Compound	Case	Theory	Remark	Result
gaseous SbO2	name: antimony dioxide	binary-encounter-Bethe (BEB) theory on Hartree-Fock orbitals with an ωB97M-V threshold	not checked against measurements	electron-impact total ionization cross section (TICS) at 12 eV 0.366 Å²; electron-impact total ionization cross section (TICS) at 15 eV 1.28 Å²; electron-impact total ionization cross section (TICS) at 20 eV 2.79 Å²; electron-impact total ionization cross section (TICS) at 30 eV 4.91 Å²; electron-impact total ionization cross section (TICS) at 50 eV 6.63 Å²; electron-impact total ionization cross section (TICS) at 70 eV 7.05 Å²
gaseous SiCl3(O2CH)	name: trichloro(formato)silane	binary-encounter-Bethe (BEB) theory on Hartree-Fock orbitals with an ωB97M-V threshold	not checked against measurements	electron-impact total ionization cross section (TICS) at 12 eV 0.0500 Å²
gaseous InCl2(OEt)	name: dichloro(ethoxo)indium	binary-encounter-Bethe (BEB) theory on G0W0 levels//ωB97X-D3(BJ)	not checked against measurements	electron-impact total ionization cross section (TICS) at 12 eV 0.226 Å²; electron-impact total ionization cross section (TICS) at 15 eV 2.21 Å²; electron-impact total ionization cross section (TICS) at 20 eV 6.25 Å²; electron-impact total ionization cross section (TICS) at 30 eV 11.9 Å²; electron-impact total ionization cross section (TICS) at 50 eV 16.8 Å²; electron-impact total ionization cross section (TICS) at 70 eV 17.9 Å²
gaseous SnCl4(PH3)	name: tetrachloro(phosphine)tin	binary-encounter-Bethe (BEB) theory on G0W0 levels//ωB97X-D3(BJ)	not checked against measurements	electron-impact total ionization cross section (TICS) at 12 eV 0.299 Å²; electron-impact total ionization cross section (TICS) at 15 eV 3.28 Å²; electron-impact total ionization cross section (TICS) at 20 eV 8.94 Å²; electron-impact total ionization cross section (TICS) at 30 eV 16.3 Å²; electron-impact total ionization cross section (TICS) at 50 eV 21.5 Å²; electron-impact total ionization cross section (TICS) at 70 eV 22.1 Å²
gaseous Ta(iPr)F4	name: tetrafluoro(isopropyl)tantalum	binary-encounter-Bethe (BEB) theory on G0W0 levels//ωB97X-D3(BJ)	not checked against measurements	electron-impact total ionization cross section (TICS) at 12 eV 0.142 Å²; electron-impact total ionization cross section (TICS) at 15 eV 0.794 Å²; electron-impact total ionization cross section (TICS) at 20 eV 3.90 Å²; electron-impact total ionization cross section (TICS) at 30 eV 9.32 Å²; electron-impact total ionization cross section (TICS) at 50 eV 14.5 Å²; electron-impact total ionization cross section (TICS) at 70 eV 16.3 Å²
gaseous GeMe2Cl2	name: dichlorodimethylgermane	binary-encounter-Bethe (BEB) theory on G0W0 levels//ωB97X-D3(BJ)	not checked against measurements	electron-impact total ionization cross section (TICS) at 12 eV 0.248 Å²; electron-impact total ionization cross section (TICS) at 15 eV 2.09 Å²; electron-impact total ionization cross section (TICS) at 20 eV 6.15 Å²; electron-impact total ionization cross section (TICS) at 30 eV 11.7 Å²; electron-impact total ionization cross section (TICS) at 50 eV 15.8 Å²; electron-impact total ionization cross section (TICS) at 70 eV 16.4 Å²
gaseous TiF4(AsH3)	name: (arsine)tetrafluorotitanium	binary-encounter-Bethe (BEB) theory on G0W0 levels//ωB97X-D3(BJ)	not checked against measurements	electron-impact total ionization cross section (TICS) at 12 eV 0.0793 Å²; electron-impact total ionization cross section (TICS) at 15 eV 0.541 Å²; electron-impact total ionization cross section (TICS) at 20 eV 2.97 Å²; electron-impact total ionization cross section (TICS) at 30 eV 6.99 Å²; electron-impact total ionization cross section (TICS) at 50 eV 10.7 Å²; electron-impact total ionization cross section (TICS) at 70 eV 12.1 Å²
gaseous GeH3(iBu)	name: isobutylgermane	binary-encounter-Bethe (BEB) theory on G0W0 levels//ωB97X-D3(BJ)	not checked against measurements	electron-impact total ionization cross section (TICS) at 12 eV 0.242 Å²; electron-impact total ionization cross section (TICS) at 15 eV 2.16 Å²; electron-impact total ionization cross section (TICS) at 20 eV 6.14 Å²; electron-impact total ionization cross section (TICS) at 30 eV 11.8 Å²; electron-impact total ionization cross section (TICS) at 50 eV 15.9 Å²; electron-impact total ionization cross section (TICS) at 70 eV 16.5 Å²
gaseous CoO(OH)2	name: dihydroxooxocobalt	binary-encounter-Bethe (BEB) theory on G0W0 levels//ωB97X-D3(BJ)	not checked against measurements	electron-impact total ionization cross section (TICS) at 12 eV 0.0558 Å²; electron-impact total ionization cross section (TICS) at 15 eV 0.776 Å²; electron-impact total ionization cross section (TICS) at 20 eV 2.38 Å²; electron-impact total ionization cross section (TICS) at 30 eV 4.85 Å²; electron-impact total ionization cross section (TICS) at 50 eV 7.47 Å²; electron-impact total ionization cross section (TICS) at 70 eV 8.49 Å²
gaseous V(NtBu)Cl3	name: (tert-butylimido)trichlorovanadium	binary-encounter-Bethe (BEB) theory on Hartree-Fock orbitals with an ωB97M-V threshold	not checked against measurements; its ionization threshold is unsure	electron-impact total ionization cross section (TICS) at 12 eV 0.389 Å²; electron-impact total ionization cross section (TICS) at 15 eV 2.09 Å²; electron-impact total ionization cross section (TICS) at 20 eV 7.38 Å²; electron-impact total ionization cross section (TICS) at 30 eV 15.1 Å²; electron-impact total ionization cross section (TICS) at 50 eV 21.8 Å²; electron-impact total ionization cross section (TICS) at 70 eV 23.3 Å²
gaseous SiH2FBr	name: bromofluorosilane	binary-encounter-Bethe (BEB) theory on G0W0 levels//ωB97X-D3(BJ)	not checked against measurements	electron-impact total ionization cross section (TICS) at 12 eV 0.137 Å²; electron-impact total ionization cross section (TICS) at 15 eV 1.12 Å²; electron-impact total ionization cross section (TICS) at 20 eV 3.05 Å²; electron-impact total ionization cross section (TICS) at 30 eV 5.87 Å²; electron-impact total ionization cross section (TICS) at 50 eV 8.08 Å²; electron-impact total ionization cross section (TICS) at 70 eV 8.53 Å²
gaseous CHF=CF	name: 1,2-difluorovinyl radical	binary-encounter-Bethe (BEB) theory on G0W0 levels//ωB97X-D3(BJ)	not checked against measurements	electron-impact total ionization cross section (TICS) at 12 eV 0.119 Å²; electron-impact total ionization cross section (TICS) at 15 eV 0.468 Å²; electron-impact total ionization cross section (TICS) at 20 eV 1.30 Å²; electron-impact total ionization cross section (TICS) at 30 eV 3.17 Å²; electron-impact total ionization cross section (TICS) at 50 eV 5.15 Å²; electron-impact total ionization cross section (TICS) at 70 eV 5.90 Å²
gaseous OsCl4	name: osmium tetrachloride	binary-encounter-Bethe (BEB) theory on G0W0 levels//ωB97X-D3(BJ)	not checked against measurements; a ground state's spin is unsure	electron-impact total ionization cross section (TICS) at 12 eV 0.368 Å²; electron-impact total ionization cross section (TICS) at 15 eV 2.67 Å²; electron-impact total ionization cross section (TICS) at 20 eV 7.43 Å²; electron-impact total ionization cross section (TICS) at 30 eV 13.5 Å²; electron-impact total ionization cross section (TICS) at 50 eV 18.2 Å²; electron-impact total ionization cross section (TICS) at 70 eV 19.0 Å²
gaseous C6F6	name: hexafluorobenzene	binary-encounter-Bethe (BEB) theory on G0W0 levels//ωB97X-D3(BJ)	not checked against measurements	electron-impact total ionization cross section (TICS) at 12 eV 0.339 Å²; electron-impact total ionization cross section (TICS) at 15 eV 0.979 Å²; electron-impact total ionization cross section (TICS) at 20 eV 2.94 Å²; electron-impact total ionization cross section (TICS) at 30 eV 7.77 Å²; electron-impact total ionization cross section (TICS) at 50 eV 13.2 Å²; electron-impact total ionization cross section (TICS) at 70 eV 15.4 Å²
gaseous SiBr3I	name: tribromoiodosilane	binary-encounter-Bethe (BEB) theory on G0W0 levels//ωB97X-D3(BJ)	not checked against measurements	electron-impact total ionization cross section (TICS) at 12 eV 1.10 Å²; electron-impact total ionization cross section (TICS) at 15 eV 4.72 Å²; electron-impact total ionization cross section (TICS) at 20 eV 10.2 Å²; electron-impact total ionization cross section (TICS) at 30 eV 16.6 Å²; electron-impact total ionization cross section (TICS) at 50 eV 20.6 Å²; electron-impact total ionization cross section (TICS) at 70 eV 20.6 Å²
gaseous InClI2	name: chlorodiiodoindium	binary-encounter-Bethe (BEB) theory on G0W0 levels//ωB97X-D3(BJ)	not checked against measurements	electron-impact total ionization cross section (TICS) at 12 eV 1.33 Å²; electron-impact total ionization cross section (TICS) at 15 eV 4.66 Å²; electron-impact total ionization cross section (TICS) at 20 eV 9.16 Å²; electron-impact total ionization cross section (TICS) at 30 eV 14.3 Å²; electron-impact total ionization cross section (TICS) at 50 eV 17.6 Å²; electron-impact total ionization cross section (TICS) at 70 eV 17.7 Å²
gaseous YCl2(OtBu)	name: (tert-butoxo)dichloroyttrium	binary-encounter-Bethe (BEB) theory on Hartree-Fock orbitals with an ωB97M-V threshold	not checked against measurements	electron-impact total ionization cross section (TICS) at 12 eV 0.215 Å²; electron-impact total ionization cross section (TICS) at 15 eV 2.43 Å²; electron-impact total ionization cross section (TICS) at 20 eV 7.41 Å²; electron-impact total ionization cross section (TICS) at 30 eV 14.3 Å²; electron-impact total ionization cross section (TICS) at 50 eV 20.3 Å²; electron-impact total ionization cross section (TICS) at 70 eV 21.6 Å²
gaseous Nb(O)Me3	name: trimethyloxoniobium	binary-encounter-Bethe (BEB) theory on G0W0 levels//ωB97X-D3(BJ)	not checked against measurements	electron-impact total ionization cross section (TICS) at 12 eV 0.557 Å²; electron-impact total ionization cross section (TICS) at 15 eV 2.41 Å²; electron-impact total ionization cross section (TICS) at 20 eV 6.33 Å²; electron-impact total ionization cross section (TICS) at 30 eV 11.6 Å²; electron-impact total ionization cross section (TICS) at 50 eV 15.7 Å²; electron-impact total ionization cross section (TICS) at 70 eV 16.6 Å²
gaseous Co(O2CH)2	name: bis(formato)cobalt	binary-encounter-Bethe (BEB) theory on Hartree-Fock orbitals with an ωB97M-V threshold	not checked against measurements	electron-impact total ionization cross section (TICS) at 12 eV 0.0291 Å²
gaseous GeH(OH)3	name: trihydroxygermane	binary-encounter-Bethe (BEB) theory on G0W0 levels//ωB97X-D3(BJ)	not checked against measurements	electron-impact total ionization cross section (TICS) at 12 eV 0.00632 Å²; electron-impact total ionization cross section (TICS) at 15 eV 0.703 Å²; electron-impact total ionization cross section (TICS) at 20 eV 2.53 Å²; electron-impact total ionization cross section (TICS) at 30 eV 5.46 Å²; electron-impact total ionization cross section (TICS) at 50 eV 8.23 Å²; electron-impact total ionization cross section (TICS) at 70 eV 9.09 Å²
gaseous NFBr	name: bromofluoronitrogen	binary-encounter-Bethe (BEB) theory on G0W0 levels//ωB97X-D3(BJ)	not checked against measurements	electron-impact total ionization cross section (TICS) at 12 eV 0.0752 Å²; electron-impact total ionization cross section (TICS) at 15 eV 0.792 Å²; electron-impact total ionization cross section (TICS) at 20 eV 2.09 Å²; electron-impact total ionization cross section (TICS) at 30 eV 4.15 Å²; electron-impact total ionization cross section (TICS) at 50 eV 6.05 Å²; electron-impact total ionization cross section (TICS) at 70 eV 6.59 Å²
gaseous [AlH3]2	name: aluminium trihydride dimer	binary-encounter-Bethe (BEB) theory on G0W0 levels//ωB97X-D3(BJ)	not checked against measurements	electron-impact total ionization cross section (TICS) at 12 eV 0.0848 Å²; electron-impact total ionization cross section (TICS) at 15 eV 1.58 Å²; electron-impact total ionization cross section (TICS) at 20 eV 4.18 Å²; electron-impact total ionization cross section (TICS) at 30 eV 7.19 Å²; electron-impact total ionization cross section (TICS) at 50 eV 8.76 Å²; electron-impact total ionization cross section (TICS) at 70 eV 8.63 Å²
gaseous TiCl3(NHMe)	name: trichloro(methylamido)titanium	binary-encounter-Bethe (BEB) theory on G0W0 levels//ωB97X-D3(BJ)	not checked against measurements	electron-impact total ionization cross section (TICS) at 12 eV 0.272 Å²; electron-impact total ionization cross section (TICS) at 15 eV 2.71 Å²; electron-impact total ionization cross section (TICS) at 20 eV 7.26 Å²; electron-impact total ionization cross section (TICS) at 30 eV 13.4 Å²; electron-impact total ionization cross section (TICS) at 50 eV 18.2 Å²; electron-impact total ionization cross section (TICS) at 70 eV 19.1 Å²
gaseous CCl3Br	name: bromotrichloromethane	binary-encounter-Bethe (BEB) theory on G0W0 levels//ωB97X-D3(BJ)	not checked against measurements	electron-impact total ionization cross section (TICS) at 12 eV 0.263 Å²; electron-impact total ionization cross section (TICS) at 15 eV 2.35 Å²; electron-impact total ionization cross section (TICS) at 20 eV 6.13 Å²; electron-impact total ionization cross section (TICS) at 30 eV 11.3 Å²; electron-impact total ionization cross section (TICS) at 50 eV 15.3 Å²; electron-impact total ionization cross section (TICS) at 70 eV 15.9 Å²